Crystal; Symmetry; System; Method; Calculated largest energy gap near the Fermi level [eV]; Calculated E_gap (HOMO-LUMO) [eV]
ordered In0.75Ga0.125Al0.125N; #156; neutral N vacancy (V_N) (site 1 of 4), 32 atoms per supercell; PBEsol; 1.026; 0.000
ordered Ge0.25Si0.75; #160; Sb on the Ge site (Sb_Ge), site fraction 1/7; GFN1-xTB (tight binding); 0.326; 0.000
ordered Hf0.75Zr0.25O2; #121; neutral Hf vacancy (V_Hf) (site 2 of 2), 24 atoms per supercell; WC; 3.400; 0.000
InGa2P3; #4; neutral In vacancy (V_In), 24 atoms per supercell; PBEsol; 0.934; 0.000